DFT results

Compound  Case  Functional  Remark  Result
amorphous Ga-Zn mixed oxide with a molar Ga-to-Zn ratio of 2:1  O atom (bonded to 2 Ga and 1 Zn; 3.17 Å from the defect) at interstitial H (charge -1; as H on metal; nearest metals Ga at 1.6 Å, Zn at 1.9 Å, Ga at 3.0 Å, Ga at 3.3 Å and Ga at 3.6 Å)  HSE06 on r2SCAN geometries  such values missed their lab check; a learned potential made the glass; usually not the lowest form at this charge; includes a lasting rearrangement of the glass  C_Q(¹⁷O) 4.77 MHz
amorphous In-Ga-Zn oxide (In:Ga:Zn = 2:1:3)  O atom (neighbours Zn at 1.94 Å (which has 3 O), Zn at 1.97 Å (3 O), Zn at 2.01 Å (4 O), Zn at 2.06 Å (4 O); 3.24 Å from the defect) at an O vacancy (charge 0; the missing O was bonded to 2 In and 2 Zn; nearest metals In at 1.3 Å, Zn at 2.1 Å, In at 2.4 Å, Zn at 3.1 Å and Zn at 3.1 Å)  HSE06 on r2SCAN geometries  such values missed their lab check; a learned potential made the glass  C_Q(¹⁷O) -3.07 MHz; quadrupole asymmetry parameter η 0.34
amorphous In-Ga-Zn oxide (In:Ga:Zn = 10:1:1)  O atom (bonded to 4 In at 2.06 to 2.25 Å), defect-free, quenched sample 5  r2SCAN with semicore states  such values missed their lab check; a learned potential made the glass; the sign means little, as η is near 1  C_Q(¹⁷O) 1.48 MHz
amorphous In-Ga mixed oxide with a molar In-to-Ga ratio of 2:1  O atom (bonded to 2 In and 1 Ga; 2.85 Å from the defect) at an O vacancy (charge +2; the missing O was bonded to 2 In and 1 Ga; nearest metals Ga at 2.0 Å, In at 2.3 Å, In at 2.5 Å, Ga at 2.7 Å and In at 3.0 Å)  LAK on r2SCAN geometries  such values missed their lab check; a learned potential made the glass  C_Q(¹⁷O) 4.75 MHz
amorphous oxide with a metal composition of In:Ga:Zn = 2:3:1  O atom (bonded to 2 Ga and 1 Zn; 2.89 Å from the defect) at an O vacancy (charge 0; the missing O was bonded to 2 In and 2 Ga; nearest metals Ga at 1.7 Å, In at 1.9 Å, Ga at 2.6 Å, In at 2.7 Å and Ga at 3.6 Å)  HSE06 on r2SCAN geometries  such values missed their lab check; a learned potential made the glass  C_Q(¹⁷O) 6.48 MHz
amorphous In-Ga oxide (In:Ga = 1:2)  O atom (bonded to 2 In and 2 Ga; 2.76 Å from the defect) at an O vacancy (charge 0; the missing O was bonded to 3 Ga; nearest metals Ga at 1.6 Å, Ga at 2.0 Å, Ga at 2.1 Å, In at 3.3 Å and Ga at 3.4 Å)  DFT (r2SCAN)  such values missed their lab check; a learned potential made the glass; includes a lasting rearrangement of the glass  C_Q(¹⁷O) 2.00 MHz; quadrupole asymmetry parameter η 0.80
amorphous In-Ga-Zn oxide (In:Ga:Zn = 3:1:1)  O atom (bonded to 3 In and 1 Ga at 1.95 to 2.24 Å), defect-free, quenched sample 6  LAK on r2SCAN geometries  such values missed their lab check; a learned potential made the glass  C_Q(¹⁷O) -1.70 MHz
amorphous In-Ga-Zn oxide (In:Ga:Zn = 1:3:6)  O atom (bonded to 1 In, 1 Ga and 2 Zn; 3.85 Å from the defect) at interstitial H (charge -1; as a hydroxyl; nearest metals Zn at 2.3 Å, Zn at 2.5 Å, Ga at 2.6 Å, Ga at 2.6 Å and Zn at 2.7 Å)  HSE06 on r2SCAN geometries  such values missed their lab check; a learned potential made the glass; it may ionize in a larger cell; metals trap two of the electrons, and in HSE06 such forms are almost never as stable as charge +1  C_Q(¹⁷O) 2.74 MHz
amorphous In-Zn mixed oxide with a molar In-to-Zn ratio of 1:5  O atom (bonded to 5 Zn; to 4 Zn without the defect; 3.57 Å from the defect) at interstitial H (charge -1; as a hydroxyl; nearest metals Zn at 2.0 Å, Zn at 2.3 Å, Zn at 2.5 Å, Zn at 2.5 Å and Zn at 2.8 Å)  LAK on r2SCAN geometries  such values missed their lab check; a learned potential made the glass; it may ionize in a larger cell; metals trap two of the electrons, and in HSE06 such forms are almost never as stable as charge +1  C_Q(¹⁷O) 2.63 MHz
amorphous oxide with a metal composition of In:Ga:Zn = 4:1:1  O atom (bonded to 2 In and 1 Ga; 3.09 Å from the defect) at an O vacancy (charge +2; the missing O was bonded to 2 In and 1 Zn; nearest metals In at 2.3 Å, Zn at 2.4 Å, In at 2.6 Å, Zn at 2.9 Å and In at 3.1 Å)  DFT (r2SCAN)  such values missed their lab check; a learned potential made the glass  C_Q(¹⁷O) 4.85 MHz; quadrupole asymmetry parameter η 0.56
amorphous In-Ga-Zn oxide (In:Ga:Zn = 1:2:1)  O atom (bonded to 2 Ga and 1 Zn; 3.41 Å from the defect) at an O vacancy with one H 3.9 Å away (charge -1; as H on metal; the missing O was bonded to 1 In and 2 Ga; the metals nearest to the vacant site are In at 1.4 Å, Ga at 1.7 Å, Zn at 2.2 Å, Ga at 2.8 Å and Zn at 3.6 Å)  HSE06 on r2SCAN geometries  such values missed their lab check; a learned potential made the glass; metals trap two of the electrons, and in HSE06 such forms are almost never as stable as charge +1  C_Q(¹⁷O) 4.87 MHz
amorphous In-Zn mixed oxide with a molar In-to-Zn ratio of 2:1  O atom (bonded to 3 In at 2.02 to 2.13 Å), melt-quench model no. 7, without defects  LAK on r2SCAN geometries  such values missed their lab check; a learned potential made the glass  C_Q(¹⁷O) 3.80 MHz
amorphous oxide with a metal composition of In:Ga:Zn = 1:4:1  O atom (bonded to 1 In and 2 Ga at 1.88 to 2.17 Å), melt-quench model no. 7, without defects  LAK on r2SCAN geometries  such values missed their lab check; a learned potential made the glass  C_Q(¹⁷O) 5.02 MHz
glassy Ga2O3  O atom (bonded to 3 Ga; 2.59 Å from the defect) at an O vacancy holding one H (charge +1; as H on metal; the missing O was bonded to 3 Ga; nearest metals Ga at 1.8 Å, Ga at 2.2 Å, Ga at 2.3 Å, Ga at 3.1 Å and Ga at 3.6 Å)  LAK on r2SCAN geometries  such values missed their lab check; a learned potential made the glass  C_Q(¹⁷O) 6.03 MHz
amorphous oxide with a metal composition of In:Ga:Zn = 5:1:6  O atom (of a hydroxyl; neighbours Zn at 2.03 Å (which has 4 O), In at 2.28 Å (5 O), In at 2.28 Å (5 O); H at 0.986 Å; 0.99 Å from the defect) at an O vacancy holding two H (charge 0; as one H on metal and a hydroxyl; the missing O was bonded to 2 In and 1 Ga; nearest metals Ga at 1.9 Å, In at 2.3 Å, In at 2.5 Å, Zn at 3.2 Å and Zn at 3.8 Å)  HSE06 on r2SCAN geometries  such values missed their lab check; a learned potential made the glass; it may ionize in a larger cell  C_Q(¹⁷O) -4.91 MHz; quadrupole asymmetry parameter η 0.20
amorphous In-Zn mixed oxide with a molar In-to-Zn ratio of 1:1  O atom (bonded to 2 In and 1 Zn; 3.37 Å from the defect) at an O vacancy with one H 4.6 Å away (charge -1; as H on metal; the missing O was bonded to 3 In and 1 Zn; the metals nearest to the vacant site are In at 1.7 Å, In at 2.3 Å, In at 2.5 Å, In at 2.5 Å and Zn at 3.5 Å)  DFT (r2SCAN)  such values missed their lab check; a learned potential made the glass; it may ionize in a larger cell; metals trap two of the electrons, and in HSE06 such forms are almost never as stable as charge +1  C_Q(¹⁷O) 3.94 MHz; quadrupole asymmetry parameter η 0.48
amorphous Ga-Zn mixed oxide with a molar Ga-to-Zn ratio of 1:1  O atom (bonded to 2 Ga and 1 Zn; 3.38 Å from the defect) at interstitial H (charge -1; as a hydroxyl; nearest metals Zn at 2.2 Å, Zn at 2.4 Å, Ga at 2.5 Å, Ga at 3.0 Å and Ga at 3.0 Å)  HSE06 on r2SCAN geometries  such values missed their lab check; a learned potential made the glass; metals trap two of the electrons; includes a lasting rearrangement of the glass  C_Q(¹⁷O) 4.51 MHz
amorphous In-Ga mixed oxide with a molar In-to-Ga ratio of 1:1  O atom (bonded to 1 In and 2 Ga; 3.15 Å from the defect) at an O vacancy holding one H (charge -1; as H on metal; the missing O was bonded to 1 In and 2 Ga; nearest metals Ga at 1.6 Å, Ga at 1.6 Å, In at 2.3 Å, In at 3.4 Å and Ga at 3.6 Å)  LAK on r2SCAN geometries  such values missed their lab check; a learned potential made the glass; metals trap two of the electrons, and in HSE06 such forms are almost never as stable as charge +1  C_Q(¹⁷O) 4.61 MHz
amorphous In-Zn mixed oxide with a molar In-to-Zn ratio of 5:1  O atom (bonded to 3 In; 3.37 Å from the defect) at an O vacancy (charge 0; the missing O was bonded to 2 In and 2 Zn; nearest metals In at 1.6 Å, Zn at 1.9 Å, In at 2.2 Å, Zn at 2.7 Å and In at 3.8 Å)  DFT (r2SCAN)  such values missed their lab check; a learned potential made the glass; it may ionize in a larger cell  C_Q(¹⁷O) 5.27 MHz; quadrupole asymmetry parameter η 0.60
amorphous In-Ga-Zn oxide (In:Ga:Zn = 1:1:4)  O atom (bonded to 1 In and 3 Zn; 2.67 Å from the defect) (the lower in coupling of 2 such) at an O vacancy with one H 4.2 Å away (charge -1; as H on metal; the missing O was bonded to 4 Zn; the metals nearest to the vacant site are Zn at 1.5 Å, Zn at 1.7 Å, In at 2.1 Å, Zn at 2.7 Å and Zn at 3.3 Å)  LAK on r2SCAN geometries  such values missed their lab check; a learned potential made the glass; it may ionize in a larger cell; metals trap two of the electrons, and in HSE06 such forms are almost never as stable as charge +1  C_Q(¹⁷O) 1.52 MHz
amorphous Ga-Zn mixed oxide with a molar Ga-to-Zn ratio of 5:1  O atom (bonded to 2 Ga and 2 Zn; to 2 Ga and 1 Zn without the defect; 3.91 Å from the defect) at interstitial H (charge -1; as a hydroxyl; nearest metals Zn at 2.5 Å, Ga at 2.5 Å, Zn at 2.6 Å, Ga at 2.8 Å and Ga at 3.0 Å)  DFT (r2SCAN)  such values missed their lab check; a learned potential made the glass; metals trap two of the electrons  C_Q(¹⁷O) -3.35 MHz; quadrupole asymmetry parameter η 0.31
amorphous oxide with a metal composition of In:Ga:Zn = 5:1:3  O atom (bonded to 2 In, 1 Ga and 1 Zn; 3.33 Å from the defect) at an O vacancy (charge +2; the missing O was bonded to 3 In and 1 Zn; nearest metals Zn at 2.1 Å, In at 2.5 Å, In at 2.6 Å, In at 2.8 Å and Zn at 3.1 Å)  HSE06 on r2SCAN geometries  such values missed their lab check; a learned potential made the glass; includes a lasting rearrangement of the glass  C_Q(¹⁷O) 3.14 MHz
amorphous In-Zn oxide (In:Zn = 1:2)  O atom (bonded to 4 In at 2.15 to 2.30 Å), defect-free, quenched sample 4  LAK on r2SCAN geometries  such values missed their lab check; a learned potential made the glass; the sign means little, as η is near 1  C_Q(¹⁷O) -1.90 MHz
amorphous In-Ga-Zn oxide (In:Ga:Zn = 1:1:2)  O atom (bonded to 4 Zn; 3.53 Å from the defect) at an O vacancy (charge 0; the missing O was bonded to 1 In, 1 Ga and 2 Zn; nearest metals Zn at 1.8 Å, In at 1.9 Å, Zn at 1.9 Å, Ga at 2.5 Å and Zn at 3.4 Å)  LAK on r2SCAN geometries  such values missed their lab check; a learned potential made the glass; the sign means little, as η is near 1  C_Q(¹⁷O) -0.64 MHz